Calculated properties

When a freestanding Hf0.5Zr0.5O2 membrane with (100) faces and 6 cation layers, derived from the polar oIII polymorph (Pca2_1) (polarization along the c axis, alternating Hf/Zr layers, coverage of 2 H2O per 26 Å² on each surface) is calculated with LDA on r2SCAN+rVV10 geometries (remark: not checked against measurements), the E − E_ref (ref.: bulk monoclinic P21/c with isolated H2O at 0 K) is -83.1 meV per cation.